Simulation summary

With mTASK, we obtain for MgSiO3 (P21/m) an electron effective mass of 0.49 m0.
With SG4, we obtain for Cs2RbMg3H9 (R-3m) a calculated smallest direct gap of 3.321 eV.
With DFT-PBEsol, we obtain for Ba2AgO2I (R-3m) a calculated band gap E_g of 2.6 eV.
With r2SCAN+rVV10, we obtain for Zr3S4Te2 (P-3m1) ((0001) biaxial strain, ε = -1%) a lattice parameter a of 3.730 Å, a unit-cell edge length c of 18.75 Å, a ρ of 4.830 g/cm^3, an average nearest-neighbour interatomic distance of 2.632 Å, a d_min(Te–first shell) of 2.900 Å and a distance from tellurium to the furthest atom in its first coordination sphere of 2.900 Å.
With DFT-PBEsol, we obtain for chalcopyrite-type ZnSiP2 (+0.8% [100] uniaxial strain) a minimum optical phonon frequency ω_min at the Γ point (imaginary modes negative) of 101.2 cm⁻¹, an average lattice thermal conductivity at 300 K of 25.98 W m-1 K-1, a lattice thermal conductivity perpendicular to the c axis at 300 K of 25.31 W m-1 K-1, a lattice thermal conductivity κ_L along c at 300 K of 27.33 W m-1 K-1 and an average κ_L at 300 K (isotopically pure) of 26.91 W m-1 K-1.
With DFT-HSE06, we obtain for InGa3P2As2 (P3m1) (at 2 GPa) a minimum optical phonon frequency ω_min at the Γ point (imaginary modes negative) of 48.33 cm⁻¹.
With DFT-PBEsol, we obtain for Mg2ZnCdSn2O8 (Imm2) a static k value of 10.
With DFT-PBEsol, we obtain for WHfSi2 (P21/m) a volume per atom of 15 Å³ per atom.